Computed values

1. α-quartz SiO2(0001) with 9.7 geminal silanols per nm², etch step (*O)2Si(OH)2 + HF(g) + MeOH(g) → (*O)2SiF(OH) + CH3OH(g) + H2O(g) (HF replacing OH, with MeOH as the proton's relay), 1.44 nm² cell: ωB97M-V//r²SCAN+rVV10 with a CCSD(T) cluster correction (remark: not checked against measurements) joint adsorption energy of both molecules prior to reaction, with negative values for bound states -0.93 eV, energy of the separated products relative to the separated reactants -0.01 eV, reaction energy before product desorption, relative to the separated reactants -0.91 eV, desorption energy (E_des) of both product molecules 0.90 eV